Simulation summary

According to SCAN, VMo2 (I4/mmm) has a density of states within about 0.2 eV of the Fermi level of 0.496 states/eV per atom and a mean Fermi velocity of 6.760 10⁵ m/s.